DFT results

We ran r2SCAN with HSE06 band edges on an interstitial W atom in luzonite Ga0.75Al0.25As (ordered phase of the alloy, optimal growth conditions for incorporation, W chemical potential 0 eV relative to its elemental reference) (remark: a lower state may be missing; an unsure finite-size correction; not checked against measurements) and found that its defect formation energy of the +4 charge state for E_F at the valence band edge is 4.51 eV and its defect formation energy of the +3 charge state for E_F at the valence band edge is 3.58 eV. When Cu dissolved in rhodium monosilicide (RhSi) in No. 62 (chemical-potential range limited by precipitation of the pure elements or by vacancies forming spontaneously, without other compounds as competing phases) is calculated with PBEsol on r2SCAN geometries (remark: the same calculation in r2SCAN missed its lab check; this route is in doubt), the Rh-rich equilibrium activation enthalpy of diffusion via V_Rh, with its most stable site as the zero of energy is 6.35 eV and the activation energy for Rh-vacancy-mediated diffusion at equilibrium under Si-rich conditions, referenced to the most stable site is 3.73 eV. We ran r2SCAN+rVV10 on single-layer AgSbP2S6 with the CuInP2S6 structure (polar initial guess, then relaxed) (remark: not checked against measurements; it has no polar well) and found that its shortest Ag-S bond distance (Ag coordination number 6) is 2.77 Å, its max. Ag-S distance (Ag CN = 6) is 2.78 Å and its Sb-S bond length (6-coordinated Sb) is 2.78 Å. We ran RPBE ΔSCF on r2SCAN+rVV10 geometries on a surface Ir atom (bonded to 9 Ir, and to Mo of the adsorbate; 0.1 Å above the adsorbate-free surface's top heavy atom) beside the adsorbed product of the step MoCl5 → MoCl4* + Cl* on adsorbate-free Ir(111) (at a coverage of 0.98/nm²) (remark: its lab check passed, but had no case like this; the product may have lower forms) and found that its Ir 4f7/2 BE (vs. E_F, one-point calibration to experiment) is 60.85 eV and its binding energy offset of the iridium 4f7/2 photoemission peak from the substrate's own peak is 0.04 eV. We ran r2SCAN with HSE06 band edges on As on Zn's site in zinc-blende ZnS in F-43m (in the growth that favours it most, with chemical potentials relative to the elements of 0 eV for As and -1.63 eV for Zn) (remark: an unsure finite-size correction; not checked against measurements) and found that its defect formation energy of the +3 charge state for E_F at the valence band edge is -0.04 eV and its defect formation energy of the -3 charge state for E_F at the valence band edge is 12.01 eV. We ran DFT (r2SCAN) on a Ga atom (bonded to 4 O; 2.92 Å from the defect) at interstitial H (charge +1; as a hydroxyl; nearest metals Ga at 2.5 Å, In at 2.6 Å, In at 2.7 Å, Ga at 2.9 Å and Zn at 3.0 Å) in amorphous In-Ga-Zn oxide (In:Ga:Zn = 1:1:2) (remark: such values missed their lab check; a learned potential made the glass; the sign means little, as η is near 1) and found that its C_Q (e²qQ/h) of ⁷¹Ga is -11.3 MHz and its EFG asymmetry parameter η is 1. When Lu-substituted polar orthorhombic HfO2 with Lu on 6.25% of cation sites and 1.56% of the O sites vacant to compensate it (coherent with the (111) plane of the polar phase at -2% biaxial strain, in its own most stable orientation, one SQS supercell (Hf30Lu2O63)) is calculated with r2SCAN+rVV10 (remark: not checked against measurements), the shortest pseudocubic lattice parameter is 5.003 Å, the b_pc (a_pc ≤ b_pc ≤ c_pc) is 5.035 Å and the longest pseudocubic lattice parameter is 5.190 Å. When a cluster of 2 rhodium atoms on hydroxylated monoclinic HfO2(-111) with 2.3 terminal OH per nm² and 2.3 bridging OH per nm² (most stable configuration found, no reaction with the surface) is calculated with rev-vdW-DF2 (remark: the same calculation in r2SCAN+rVV10 missed its lab check; may include a change of the surface itself; rests on an intact structure that is metastable against reacting with the surface), the island binding energy per atom with respect to well-separated adatoms (> 0 if bound) is 0.21 eV and the reaction energy for cluster(N) → cluster(N−1) + isolated adatom, all adsorbed is 0.42 eV. We ran r2SCAN+rVV10 on the etch step (*NH)Si(CH3)3 + HF(g) → *NH2 + SiF(CH3)3(g) (HF breaking the last Si-N back bond) on α-cristobalite SiO2(101) with 4.9 single silanols per nm² (1.63 nm² cell) (remark: the saddle covers only a later part of the step) and found that its Si-F distance at the transition state (a bond that the reaction forms) is 1.77 Å, its N-H distance at the transition state (a bond that the reaction forms) is 1.02 Å, its scissile F–H bond length in the transition structure is 2.40 Å and its scissile Si–N bond length in the transition structure is 2.25 Å. We ran r2SCAN ΔSCF on La at the Al position complexed with La at the Al position in sapphire (aluminium oxide) (charge 0, atom: O with 2 Al at 1.79 to 1.92 Å and 2 La at 2.14 to 2.39 Å, 2.1 Å from the defect) (remark: such values missed their lab check) and found that its O 1s binding energy shift with respect to the pristine bulk is -1.18 eV, its O 1s BE shift due to initial-state effects, relative to the perfect lattice is -0.78 eV and its core-hole screening component of the oxygen 1s XPS chemical shift vs. the defect-free crystal is -0.40 eV. We ran r2SCAN molecular dynamics on the recoil ejection of WF from the surface of initially clean W(110) surface with F at a coverage of 1.2 × 10¹⁴ cm⁻² (kick along the outward normal to the group WF as a whole with ligands that it shared with its neighbours, which has 10 W-W and 1 F-W bonds to the surface and whose W lies 1.62 Å below the highest atom, 0.85 nm² cell at 0 K) (remark: not checked against measurements) and found that its estimated final outward KE of escaped WF following a recoil of 11.43 eV is 0.25 eV, its estimated final outward KE of escaped WF following a recoil of 12.13 eV is 0.94 eV and its estimated final outward KE of escaped WF following a recoil of 14.65 eV is 3.33 eV. We ran r2SCAN molecular dynamics on one impact of a neutral 25 eV Ar atom on Si(111), with one H on each top Si atom, after 5.2 exchanges per nm² of H for F (incident along the normal, aimed at a point 0.1 Å from the highest Si atom, on a line that passes 0.10 Å from H 1.5 Å above the top and 0.10 Å from Si at the top, slab at 0 K, depths below the host's highest atom, negative above it) (remark: one trajectory, not a mean) and found that its rise in potential energy 332.2 fs into the simulation is 11.07 eV. When the sublimation 1/2 Ga2(CH2SiMe3)4(OSiMe3)2(s) → GaC11H31OSi3(g) (CH2SiMe3 has SMILES C[Si](C)(C)[CH2-]) (molecular crystal, space group P-1, Z = 2 in the primitive cell, hypothetical structure based on the In analogue) is calculated with r2SCAN-D4//rev-vdW-DF2 (remark: the same calculation in rev-vdW-DF2 missed its lab check on differences between like compounds), the E_sub (no ZPE or thermal corrections) is 155.6 kJ mol⁻¹ and the approximate solid-to-gas enthalpy change at 298 K (static energy change − 2RT) is 150.7 kJ mol⁻¹. We ran hybrid DFT (HSE06) on Li on a lattice site in cubic diamond (carbon) (charge +1, spin 1, about C3v symmetry, nucleus: C with 4 C at 1.54 to 1.55 Å, 2.36 Å from the atom with the most spin, mean of 3 alike) (remark: may be spin-contaminated) and found that its A(¹³C) principal value (smallest in magnitude) is 11.2 MHz, its middle principal component of the carbon-13 HFC tensor (ordered by magnitude) is 11.3 MHz, its A(¹³C) principal value (largest in magnitude) is 19.9 MHz and its core-polarization correction to the ¹³C Fermi-contact hyperfine coupling is -2.69 MHz. When an ordered monolayer of the amine C8H19N (R-NH2 → RNH2*, R = octyl) on bare Cu(110) substrate (packing density 3.72 molecules/nm², 1 per supercell) is calculated with BEEF-vdW on rev-vdW-DF2 geometries (remark: not checked against measurements; a thicker slab binds a little more weakly), the grafting energy per molecule from the vapour onto the ungrafted surface (favourable when negative) is -1.06 eV. We ran DFT (r2SCAN) on N at the O position complexed with Ti at the Hf position in ordered Hf0.5Zr0.5O2 in No. 7 (ferroelectric orthorhombic phase with alternating (001) planes of Hf and Zr, q = -1, at the O site neighboring 2 Hf at 2.12–2.24 Å and 2 Zr at 2.15–2.26 Å) (remark: such values missed their lab check, which had only other elements; the frozen core may make Hf's shifts 10 to 20% too large) and found that its initial-state Hf 4f BE shift vs. pristine bulk (one atom, 2.7 Å from defect center) is -0.36 eV and its initial-state Hf 4f BE shift vs. pristine bulk (one atom, 4.6 Å from defect center) is -0.21 eV.